Calculated properties

| crystal | symmetry | system | measured | method | result |
|---|---|---|---|---|---|
| Ir1 O4 Ti1(100) | Cmmm | 6.4 Å thick film | - | DFT-PBE | density of states within about 0.2 eV of the Fermi level 0.470 states/eV per atom |
| tin(IV) selenide | I-42d | - | SnSe2 (P-3m1): band gap 1.03 eV (n-type) | DFT-PBE | calculated band gap 1.31 eV |
| ordered NbBr2.5Cl1.5 | Cm | - | - | PET-OMat-S+D3(BJ) (machine-learned potential) | formation energy -1.29 eV per atom |
| Fe1 Ga2 N2 Ni5 | I4/mmm | Ni-site In (site 1 of 2), with 20% indium | - | DFT-PBE | lattice constant a 5.876 Å; lattice constant c 7.438 Å; mean distance from the doped site to its 2 nearest neighbours 2.590 Å; change in volume per atom 14.16 % |